| Compound | Space group | System | Method | Remark | Quadrupole coupling eQVzz/h of ⁹³Nb [MHz] |
|---|---|---|---|---|---|
| monoclinic HfO2 | P21/c | defect pair of a N-for-O substitution and a Nb-for-Hf substitution (NO–NbHf), charge +1, spin 1/2, on the O site with 3 Hf at a mean 2.08 Å, about C1 symmetry, nucleus: Nb with 6 O at 1.92 to 2.20 Å and 1 N at 2.01 Å, part of the defect, 2.01 Å from the atom with the most spin | DD-PBE0 on HSE06 geometries | not checked against measurements; this charge is never the stable one; the sign means little, as η is near 1 | 52.9 |
| monoclinic ZrO2 | P21/c | Nb on Zr's site next to interstitial F, charge -1, spin 1/2, about C1 symmetry, nucleus: Nb with 7 O at 1.97 to 2.39 Å, part of the defect and with the most spin | r2SCAN on HSE06 geometries | not checked against measurements; the sign means little, as η is near 1 | -65.5 |
| GaP | - | Nb-for-Ga substitution (NbGa), charge +1, spin 1/2, about D2d symmetry, nucleus: Nb with 4 P at 2.42 Å, part of the defect and with the most spin | DD-PBE0 on HSE06 geometries | not checked against measurements | -45.4 |